Computed values

With r2SCAN, we obtain for an As_Si-Cl_C pair in 4H-carborundum (4H, +2 charge state, an Si site coordinated by 4 C (1.89–1.90 Å) and an C site coordinated by 4 Si (1.89 Å)) a mean Bader charge on 2 C atoms at 2.2 Å from the defect centre of -2.26 e, a Bader effective charge of an individual C atom at a distance of 2.3 Å from the defect center of -2.24 e, a mean Bader charge on 3 Si atoms at 3.0 Å from the defect centre of 2.72 e, a mean Bader charge on 2 C atoms at 3.4 Å from the defect centre of -2.72 e, a mean Bader charge on 2 Si atoms at 3.5 Å from the defect centre of 2.73 e and a mean Bader charge on 2 Si atoms at 3.6 Å from the defect centre of 2.72 e. Calculations on an Bi atom inserted into amorphous Ni50Zr50 (relaxation started from the biggest holes in the network, averaged over sites) with r2SCAN (remark: not checked against measurements; a learned potential made the glass) yield a heat of solution relative to bulk Bi of 0.25 eV and an E_sol(TS) of the lowest-barrier hop, ref. bulk Bi of 1.47 eV. With HSE06 ΔSCF on r2SCAN+rVV10 geometries, we obtain for an O atom (bonded to C and Ti, and to Mg of the surface; one of 4 alike) of intact adsorbed Ti(OiPr)4 on bare MgO(100) (coverage 0.57 per nm²) (remark: its lab check passed, but had no case like this) an O 1s core ionization energy (relative to the vacuum level of the surface with no adsorbate, calibrated using one experimental peak) of 535.44 eV and a ΔBE(O 1s) vs. the substrate peak of 1.74 eV. With r2SCAN-D4/SMD//B3LYP-D4, we obtain for the aqueous cleavage of the Hf-O bond of Hf(OH)3-OY(OH)2(H2O) (a cluster model of doped or mixed HfO2) by water (3 further explicit waters, in pure water, hydrolysis) (remark: this method missed its lab check; the metal has fewer neighbors than in many solids, so may react far more easily than its film; the metal may hold too few waters; ωB97M-V's barriers on metals are below measured ones; forms with a further bridge, which can be much lower, were left out) a Gibbs free energy of activation ΔG‡ at 25 °C for the greatest climb from the reactants or any previously reached minimum of 45.6 kJ/mol and a log10 of the per-bond transition state theory rate in s⁻¹ at 25 °C in pure H2O of 4.8. With r2SCAN+rVV10, we obtain for the reaction O-Zr(MeCp)2(OMe)* + H2O → O-Zr(MeCp)2(OH)* + MeOH (co-reactant's ligand exchange; following O-H* + Zr(MeCp)2Me(OMe) → O-Zr(MeCp)2(OMe)* + CH4; the grafted Zr is bonded to one O of the surface) on OH-terminated α-cristobalite SiO2(101) with 4.9 OH nm⁻² as single silanols (computational cell spanning 1.63 nm^2) a ΔZPE‡ relative to the adsorbed pre-reaction complex of -0.08 eV, a zero-point energy of the transition state relative to that of the isolated reactants of 0.02 eV, a ΔZPE of adsorption prior to reaction of 0.11 eV and a ZPE(separated products) − ZPE(separated reactants) of 0.06 eV. With a mean-field microkinetic model on rev-vdW-DF2 (worse than guessing on published processes), we obtain for thermal ALD of Ir on Ir(111) from Ir(Me-amd)(CO)2, then chd (doses: 10 Pa for 2 s then 100 Pa for 10 s, with 5 s purges, Me-amd: N,N'-dimethylacetamidinate, chd: 1,3-cyclohexadiene) (remark: this model missed its lab check; the model has no sink for the precursor's carbon, so any that stays limits growth; no growth of Ir, with solid C favoured; that may be false, as this functional puts deposition too far uphill; not yet steady; a gap in growth may be false, as a full layer can jam in the model) a net GPC (Ir, 300 °C) of 0.0065 atoms/nm². With r2SCAN+rVV10, we obtain for a shorted capacitor of polar (Pca21) HfO2 (111) between Ru(0001) electrodes (6 cation planes thick, hcp Ru strained to fit the film, abrupt single-domain model, polarization counted from cubic fluorite, with 1/2 O removed and 1/2 F added for each outermost cation at its top interface, at the bottom electrode) (remark: this method missed its lab check; includes any change in the interface's bonding) an electron barrier change ΔΦn upon polarization switching (away from the electrode minus toward it) of -0.27 eV and an effective screening length λ of -0.034 Å. Calculations on Si on La's site next to Zr on La's site in hexagonal La2O3 (P-3m1) (charge +1, spin 1/2, about Cs symmetry, nucleus: La with 7 O at 2.37 to 2.72 Å, 5.76 Å from the atom with the most spin, mean of 2 alike) with HSE06 (remark: this charge is never the stable one) yield a Voronoi atomic spin population ρ of 0.001 electrons. Calculations on a surface Hf atom (bonded to 6 O, and to S of the adsorbate; 1.4 Å below the adsorbate-free surface's top heavy atom) beside intact adsorbed thiophene on bare monoclinic HfO2(-111) (coverage 0.76 per nm²) with PBEsol ΔSCF on r2SCAN+rVV10 geometries (remark: its lab check passed, but had no case like this; its calibration, in a metal, may not carry over; less sure for a transition metal in a compound) yield a Hf 4f7/2 core ionization energy (relative to the vacuum level of the surface with no adsorbate, calibrated using one experimental peak) of 21.32 eV. Calculations on Sc(Me-amd)Cp2 adsorbed on Sc/Si-terminated ScSi(010) (axes c < a < b) (Me-amd: N,N'-dimethylacetamidinate) with rev-vdW-DF2 (remark: an adsorbate's ring lies on the surface, and has nearly left its metal; some starts fell apart, so it may be short-lived) yield a maximum C-N bond length within the adsorbate of 1.46 Å, a maximum Sc-C bond length within the adsorbate of 2.81 Å, a maximum C–C bond distance in the adsorbate of 1.50 Å and an intramolecular Sc–H bond length of the adsorbed species of 2.25 Å. Calculations on the reaction 4 Ti(CH3)Cl3(g) + 3/2 N2H4(g) → TiN(s) + 3 TiCl4(g) + 4 CH3(g) + 2 NH3(g) with RPBE//rev-vdW-DF2 (remark: this method missed its lab check, putting depositions too far uphill) yield a ΔE_elec of reaction of 1.52 eV, a reaction free energy at 200 °C with each gas at 1 bar of -0.88 eV, a reaction free energy at 300 °C with each gas at 1 bar of -1.30 eV and a reaction free energy at 400 °C with each gas at 1 bar of -1.71 eV. With r2SCAN+rVV10, we obtain for lanthanum-doped tetragonal Hf0.5Zr0.5O2 (space group P42/nmc) with La on 12.5% of its cation sites and compensating vacancies on 3.12% of its O sites (+2% biaxial strain relative to the polar phase's (001) plane, lowest-energy orientation for this phase, one Hf14Zr14La4O62 SQS cell) (remark: this method missed its lab check; the polar phase is strongly distorted; the tetragonal cell is distorted, and is tetragonal only on average) a relative energy with respect to the ferroelectric Pca2_1 film of 0.0 meV per formula unit.